Simulation summary

compound	system	theory	remark	reaction energy from the separated reactants to the adsorbed products, with the surface annealed [eV]
OH-terminated monoclinic HfO2(-111) (2.3 terminal and 2.3 bridging OH nm⁻²)	reaction O-H* + Ru(dmbd)(CO)3 → O-Ru(CO)3(dmbd·H)* (Ru(dmbd)(CO)3 = tricarbonyl(2,3-dimethylbutadiene)ruthenium), 1.31 nm² supercell	r2SCAN+rVV10	not checked against measurements	-0.56